DFT results

1. monoclinic Ba₂Te₇O₁₆ (C2): HSE formation energy -1.30 eV/atom
2. YIn7N8 (P3m1): r2SCAN+rVV10 formation energy -0.34 eV/atom
3. monoclinic CuMoO₄ (Cm): r²SCAN formation energy -1.56 eV/atom [observed: CuMoO4 (P-1): formation enthalpy -225 kcal/mol, or -1.63 eV/atom (298 K)]
4. tetragonal ZrNi₂Al₄Si (I4/mmm): r2SCAN+rVV10 formation energy -0.59 eV/atom
5. monoclinic Cr₁₆O₂₃ (C2): r2SCAN+U formation energy -2.29 eV/atom
6. monoclinic KSi₂P₃ (C2/c): r²SCAN formation energy -0.44 eV/atom
7. monoclinic LiBe₂AlGe₄S₈Cl₈ (Cc): r²SCAN formation energy -1.07 eV/atom
8. monoclinic Ru₂OCl₆ (C2/m): HSE06+D3 formation energy -0.69 eV/atom
9. triclinic PbMo₄Re₂Se₈ (P-1): r2SCAN+rVV10 formation energy -0.58 eV/atom
10. KCuMgSiS4 (Pc): r²SCAN formation energy -1.06 eV/atom
11. orthorhombic Y₃Rh (Pnma): r²SCAN formation energy -0.52 eV/atom
12. monoclinic NbV₃O₄(PO₄)₄ (Pm): r2SCAN+U formation energy -2.48 eV/atom
13. monoclinic Ti₃RuO₈ (P2/m): r2SCAN+U formation energy -2.76 eV/atom
14. monoclinic Mg₄CrS₅ (Cc): r²SCAN formation energy -1.51 eV/atom
15. Nb2SiTe4 (C2/c), no spin: r2SCAN+rVV10 formation energy -0.56 eV/atom
16. monoclinic Sr₄BiO₇ (P2₁): r²SCAN formation energy -2.34 eV/atom